Computed values

According to r²SCAN, $\mathrm{S_{i}}$ migration in cubic scandium(III) oxide [Ia-3, #206] (path: the lowest for long-range travel, charge +2) (remark: a rival form or path lies close; not checked against measurements) has a diffusion barrier at -1.5% volume change under isotropic (hydrostatic) strain of 1.215 eV, a diffusion barrier at +1.5% volume change under isotropic (hydrostatic) strain of 1.259 eV, an activation energy for migration in the most favorable orientation, (001) biaxial strain of -2% of 0.709 eV, an activation energy for migration in the most favorable orientation, (001) biaxial strain of +2% of 0.973 eV, a minimum hopping barrier among orientations at ε = -1% under uniaxial stress σ ∥ [110] of 1.155 eV and a minimum hopping barrier among orientations at ε = +1% under uniaxial stress σ ∥ [110] of 1.201 eV.

At the r²SCAN level, $\mathrm{Au_{i}}$ migration in cubic yttrium(III) oxide [Ia-3, #206] (path: the lowest for long-range travel, charge +1) (remark: not checked against measurements) shows a diffusion barrier at -1.5% volume change under isotropic (hydrostatic) strain of 0.662 eV, a diffusion barrier at +1.5% volume change under isotropic (hydrostatic) strain of 0.699 eV and a minimum hopping barrier among orientations at ε = +1% under uniaxial stress σ ∥ [110] of 0.691 eV.

At the r²SCAN level, $\mathrm{Zr_{i}}$ migration in α-quartz germanium oxide (path: the lowest for long-range travel along one line, charge +2) (remark: not checked against measurements) shows a diffusion barrier at -1.5% volume change under isotropic (hydrostatic) strain of 2.154 eV, a diffusion barrier at +1.5% volume change under isotropic (hydrostatic) strain of 2.158 eV, a diffusion barrier at -2% equibiaxial strain in the (001) plane of 2.033 eV, a diffusion barrier at +2% equibiaxial strain in the (001) plane of 2.218 eV, a minimum hopping barrier among orientations at ε = -1% under uniaxial stress σ ∥ [100] of 2.142 eV and a minimum hopping barrier among orientations at ε = +1% under uniaxial stress σ ∥ [100] of 2.189 eV.

At the r²SCAN level, Te migration by the vacancy mechanism in 3C-SiC [F-43m] (path: the lowest for long-range travel, on Si's site, paired with a vacancy of Si, charge 0) (remark: depends on the cell's size; not checked against measurements) shows a diffusion barrier at -1.5% volume change under isotropic (hydrostatic) strain of 5.418 eV, a diffusion barrier at +1.5% volume change under isotropic (hydrostatic) strain of 4.921 eV, an activation energy for migration in the most favorable orientation, (001) biaxial strain of -2% of 5.312 eV, an activation energy for migration in the most favorable orientation, (001) biaxial strain of +2% of 4.497 eV, a minimum hopping barrier among orientations at ε = -1% under uniaxial stress σ ∥ [110] of 5.234 eV and a minimum hopping barrier among orientations at ε = +1% under uniaxial stress σ ∥ [110] of 5.109 eV.

At the r²SCAN level, vacancy-assisted diffusion of substitutional gallium on calcium sites in calcium difluoride (CaF$_2$) [Fm-3m, #225] (path: the lowest for long-range travel, charge -1) (remark: a rival form or path lies close; not checked against measurements) shows a diffusion barrier at -1.5% volume change under isotropic (hydrostatic) strain of 1.802 eV, a diffusion barrier at +1.5% volume change under isotropic (hydrostatic) strain of 1.668 eV, an activation energy for migration in the most favorable orientation, (001) biaxial strain of -2% of 1.653 eV, an activation energy for migration in the most favorable orientation, (001) biaxial strain of +2% of 1.523 eV, a minimum hopping barrier among orientations at ε = -1% under uniaxial stress σ ∥ [110] of 1.639 eV and a minimum hopping barrier among orientations at ε = +1% under uniaxial stress σ ∥ [110] of 1.670 eV.

At the r²SCAN level, $\mathrm{Au_{i}}$ migration in zinc monoxide (ZnO) (path: the lowest for long-range travel, charge +1) (remark: a rival form or path lies close; not checked against measurements) shows a diffusion barrier at -1.5% volume change under isotropic (hydrostatic) strain of 1.035 eV, a diffusion barrier at +1.5% volume change under isotropic (hydrostatic) strain of 1.040 eV, a diffusion barrier at -2% equibiaxial strain in the (001) plane of 1.150 eV, a minimum hopping barrier among orientations at ε = -1% under uniaxial stress σ ∥ [100] of 1.061 eV and a minimum hopping barrier among orientations at ε = +1% under uniaxial stress σ ∥ [100] of 1.024 eV.

At the r²SCAN level, Cl migration by the vacancy mechanism in ZrSiO4 [I41/amd] (path: the lowest for long-range travel, on O's site, paired with a vacancy of O, charge +1) (remark: not checked against measurements) shows a diffusion barrier at -1.5% volume change under isotropic (hydrostatic) strain of 4.089 eV, a diffusion barrier at +1.5% volume change under isotropic (hydrostatic) strain of 4.087 eV, a diffusion barrier at -2% equibiaxial strain in the (001) plane of 4.097 eV, a diffusion barrier at +2% equibiaxial strain in the (001) plane of 3.937 eV, a minimum hopping barrier among orientations at ε = -1% under uniaxial stress σ ∥ [100] of 4.097 eV and a minimum hopping barrier among orientations at ε = +1% under uniaxial stress σ ∥ [100] of 4.057 eV.